monoclinic Ge2BiSb3Te8 (Pm) / rev-vdW-DF2 (remark: doubtful: the gap is so narrow that the bands may be inverted) / electron effective mass m* 0.11 m_0
orthorhombic ordered Mg0.5Cd0.5S0.5Se0.5 (Pmm2) / DFT (PBEsol) / electron effective mass m* 0.16 m_0
monoclinic BiSb3Te6 (Pm), two-dimensional crystal, 1 layer thick / DFT-LDA / electron effective mass m* 0.09 m_0
tetragonal Cd3F2Br4 (I4/mmm) / GLLB-SC / electron effective mass m* 0.31 m_0
As2S3 (P-1) / PBEsol+D3(BJ) / electron effective mass m* 0.58 m_0
rhombohedral NaAlSSe (R3m) / DFT (PBE) / electron effective mass m* 0.38 m_0
ordered MoS1.5Se0.5, two-dimensional crystal / GFN1-xTB (tight binding) / electron effective mass m* 0.55 m_0
orthorhombic SnGe2ZnO4 (Pmm2) / rVV10 (remark: doubtful) / electron effective mass m* 0.83 m_0
monoclinic ZnHfO2F2 (Cm) / DFT (PBE) / electron effective mass m* 0.51 m_0
HfSnSiGeO8 (Cm) / DFT (PBEsol) / electron effective mass m* 0.39 m_0
tetragonal ordered Li2TiSi0.5Ge0.5O5 (P-4m2) / DFT (PBEsol) / electron effective mass m* 2.13 m_0
hexagonal tungsten disulfide (P63/mmc) / PBE+D3(BJ) / electron effective mass m* 0.50 m_0